First-principles data

Task: estimate the r2SCAN+rVV10 result for a Fe(100)/KZnF₃(100) junction.
Answer: shortest nearest-neighbor distance across the interface 2.12 Å and interface dipole Δ -0.166 eV

Q: What does r2SCAN+rVV10 give for P63/mmc Cr2AlC(0001) on Fm-3m MgO(100)?
A: The shortest nearest-neighbor distance across the interface is 2.28 Å and the interface dipole Δ is 2.62 eV.

Task: estimate the r2SCAN+rVV10 result for Pm-3m HoHg(100) on Fm-3m CaO(100).
Answer: shortest nearest-neighbor distance across the interface 2.40 Å and interface dipole Δ 3.04 eV

Task: estimate the r2SCAN+rVV10 result for a CoSi₂(111)/cubic C(111) junction.
Answer: shortest nearest-neighbor distance across the interface 1.89 Å

Q: What does r2SCAN+rVV10 give for a TaSi₂(10-10)/HgF₂(110) junction?
A: The shortest nearest-neighbor distance across the interface is 1.64 Å and the interface dipole Δ is -1.74 eV.

Q: What does r2SCAN+rVV10 give for a VN(100)/SrO(100) junction?
A: The shortest nearest-neighbor distance across the interface is 1.81 Å and the interface dipole Δ is 1.77 eV.

Q: What does r2SCAN+rVV10 give for a Ti₃Al(10-10)/PbO(100) junction?
A: The shortest nearest-neighbor distance across the interface is 1.81 Å and the interface dipole Δ is 1.12 eV.

Task: estimate the r2SCAN+rVV10 result for a LaGa₂(0001)/BeO(10-10) junction.
Answer: shortest nearest-neighbor distance across the interface 2.54 Å and interface dipole Δ 0.686 eV